Task: estimate the DD-r2SCAN result for copper at an interstitial site in diamond cubic Si [Fd-3m] (N↑ − N↓ equivalent to 0 μB at q = +1 and 1 μB at q = 0).
Answer: ΔQ (+1/0) 0.24 amu^½ Å and largest single-atom relaxation between charge states +1 and 0 0.01 Å

Q: What does HISS give for a mercury atom occupying a hafnium lattice site in monoclinic HfO2 (N↑ − N↓ equivalent to 1 μB at q = +1 and 0 μB at q = 0)?
A: The ΔQ (+1/0) is 6.68 amu^½ Å and the largest single-atom relaxation between charge states +1 and 0 is 0.43 Å.

Q: What does hybrid DFT (HSE06) give for Te on O's site in β-Ga2O3 [C2/m] (on the O site with 4 Ga neighbours at a mean 2.01 Å, net spin 0 μB at charge +6 and 1 μB at charge +5, in a metastable form at charge +5) (remark: it has rearranged away from the named sites; the same atoms are lower as another defect; one charge is never the lowest (negative U); an unsure charge correction)?
A: The ΔQ (+6/+5) is 4.63 amu^½ Å and the largest single-atom relaxation between charge states +6 and +5 is 0.60 Å.

Task: estimate the DD-r2SCAN result for a complex of an indium vacancy defect and a lithium atom occupying a zinc lattice site in monoclinic InGaZnO4 [P2/m] (cation-ordered model, 6-fold O-coordinated In site, mean neighbour distance 2.19 Å, spin moment 2 μB at charge -2 and 1 μB at charge -3) (remark: one charge is never the lowest (negative U); the pair isn't bound at some charges).
Answer: ΔQ (-2/-3) 3.07 amu^½ Å and largest single-atom relaxation between charge states -2 and -3 0.19 Å

Task: estimate the DD-r2SCAN result for an arsenic atom occupying a nitrogen lattice site in beta-Si3N4 (3-fold Si-coordinated N site, mean distance 1.74 Å, total magnetic moment 1 μB for q = -1 and 0 μB for q = -2, metastable configuration for q = -1) (remark: one charge is never the lowest (negative U)).
Answer: ΔQ (-1/-2) 2.13 amu^½ Å and largest single-atom relaxation between charge states -1 and -2 0.32 Å

Q: What does DD-r2SCAN give for a cadmium atom occupying an aluminum lattice site in sapphire (Al2O3) (N↑ − N↓ equivalent to 2 μB at q = +1 and 1 μB at q = 0)?
A: The ΔQ (+1/0) is 2.44 amu^½ Å and the largest single-atom relaxation between charge states +1 and 0 is 0.18 Å.

Q: What does HISS give for Pd on Si's site in 4H-SiC [P63mc] (on the hexagonal site of Si, net spin 0 μB at charge +2 and 1 μB at charge +1)?
A: The ΔQ (+2/+1) is 0.85 amu^½ Å and the largest single-atom relaxation between charge states +2 and +1 is 0.11 Å.

Task: estimate the hybrid DFT (HSE06) result for nitrogen at an interstitial site in α-quartz SiO2 (total magnetization (μB): 1 for q = -2, 0 for q = -3, metastable minimum for q = -2) (remark: one charge is never the lowest (negative U); an unsure charge correction).
Answer: ΔQ (-2/-3) 8.56 amu^½ Å and largest single-atom relaxation between charge states -2 and -3 0.71 Å

Q: What does DFT (r2SCAN) give for a vacancy of Ga next to a vacancy of N in wurtzite GaN [P63mc] (net spin 2 μB at charge +2 and 1 μB at charge +1)?
A: The ΔQ (+2/+1) is 1.44 amu^½ Å and the largest single-atom relaxation between charge states +2 and +1 is 0.08 Å.